Calculated properties

DyTiO3Cl (space group C2/m) | r²SCAN | bulk elastic modulus 103 GPa
SrAg2In2 (space group Pnma) | r²SCAN | ρ 7.02 g/cm^3 | energy above the lowest-energy combination of other phases 25 meV per atom | cohesive energy per atom 2.81 eV per atom | density of states at the Fermi level 0.50 per eV per atom
N$_{2}$Ti$_{3}$ (space group #167), Cu$_{\mathrm{i}}$ | r²SCAN (remark: with the framework broken) | binding energy of a single interstitial Cu atom -3.23 eV
Hf$_{2}$N$_{3}$Ti$_{2}$ (space group #12), (31$\bar{1}$) facet | r²SCAN | ΔE_Cl* (r2SCAN) -2.781 eV
AsSb$_{3}$Te$_{6}$ (space group #11), (20$\bar{3}$) facet | r²SCAN | surface energy 0.1 J/m²
Pt3P2S8 (space group P-3m1) | HSE | calculated bandgap 2.9 eV
Ni$_{2}$PtSi$_{4}$ (space group #166), (10$\bar{1}$4) facet, without spin polarization | r²SCAN | E$_{vac}$ − E$_{F}$ 4.9 eV
Cu$_{2}$Ni$_{5}$Ta (space group #139) | r²SCAN | mean formation energy of a set of vacancies 1.69 eV
tetragonal IrTi | r²SCAN | formation energy -0.9 eV per atom
Ca$_{2}$F$_{2}$O$_{2}$ (space group #12) | r2SCAN+rVV10 | formation energy -3.3 eV per atom
Mo$_{3}$Ta$_{2}$ (space group #139) | r²SCAN | ρ 13.13 g/cm^3 | energy above the lowest-energy combination of other phases -4 meV per atom | cohesive energy per atom 6.76 eV per atom | density of states at the Fermi level 0.55 per eV per atom
In$_{2}$SSe (space group #156) | optB86b-vdW | calculated bandgap 0.4 eV
Au2InAlSe4 (space group I-4) | r2SCAN+rVV10 | formation energy -0.4 eV per atom
Ge$_{2}$HfMn (space group #55) | r²SCAN | magnetization M 0.0 μB/atom
mullite-type Mn$_{2}$O$_{5}$Pr | r2SCAN+U | ρ 5.81 g/cm^3 | energy above the lowest-energy combination of other phases -71 meV per atom [lab value: density 5.9 g/cm³ (X-ray)]
CaB2O4 (space group Pbcn) | HSE | calculated bandgap 7.1 eV
AgSb$_{3}$Sn$_{2}$ (space group #9), (001) facet | r2SCAN+rVV10 | surface energy 0.5 J/m²
Ce$_{2}$Ga$_{3}$Sn$_{3}$ (space group #47) | r²SCAN | calculated bandgap 0.0 eV
olivine-type Al$_{2}$BeO$_{4}$ | HSE | minimum direct CB1–CB2 splitting near the CBM (HSE06, up to 5 eV) 1.72 eV
Bi24IrSb7Se48 (space group Cm) | r2SCAN+rVV10 | ρ 7.02 g/cm^3 | energy above the lowest-energy combination of other phases 51 meV per atom | cohesive energy per atom 3.08 eV per atom
Au$_{11}$InSr (space group #12) | r²SCAN | ρ 15.36 g/cm^3 | energy above the lowest-energy combination of other phases 19 meV per atom | cohesive energy per atom 3.44 eV per atom | density of states at the Fermi level 0.27 per eV per atom
Sc4Zr3O12 (space group R-3) | HSE | calculated bandgap 5.6 eV
Ni2Te4Br (space group Cmcm), (010) surface | r2SCAN+rVV10 | E$_{vac}$ − E$_{F}$ 4.8 eV
Ba$_{2}$CoF$_{20}$Zr$_{3}$ (space group #1) | r²SCAN | bulk elastic modulus 41 GPa